DFT results

With PBE+D3(BJ), we obtain for Cd3HgS2Se2 [No. 25] a cell volume per atom of 27.1 A^3/atom.
With DFT (LDA), we obtain for Ti2VSnSe8 [P-3m1] (-1.2% biaxial strain in the (0001) plane) a density of states N(E) averaged over approximately E_F ± 0.4 eV of 0.448 states/eV per atom, a spin polarization near the Fermi level of 20.45 % and a highest spin magnetic moment among all atomic sites of 0.948 Bohr magnetons.